DFT results

(0 0 1) Ca3 Ir1 Sn3 surface (C2/m, monoclinic), 14.3 Å film by DFT (PBEsol) → vacuum work function 3.74 eV
(1 1 0) Ag1 In2 Sn2 surface (I4mm, tetragonal), 11.5 Å film by DFT-LDA → vacuum work function 4.23 eV
(1 0 0) As2 Mn3 O2 Sr2 surface (I4/mmm, tetragonal), 7.8 Å film by DFT (PBEsol) → vacuum work function 3.33 eV
(1 0 0) La1 O1 Sn1 surface (P4/nmm, tetragonal), 8.1 Å film by DFT (PBEsol) → vacuum work function 2.13 eV
(10-10) Ni2 Si1 Zr1 surface (P6₃/mmc, hexagonal), 10.2 Å film by BEEF-vdW → vacuum work function 3.87 eV
(0 1 0) Co3 Ir1 Ru1 surface (Imm2, orthorhombic), 5.3 Å film by DFT (PBEsol) → vacuum work function 5.10 eV
Fe7Ir (I4/mmm), (100) surface, 6.0 Å film by DFT (r2SCAN) → vacuum work function 4.88 eV
(10-10) Al4 Mg1 Sr1 surface (P6/mmm, hexagonal), 16.1 Å film by optB88-vdW → vacuum work function 4.29 eV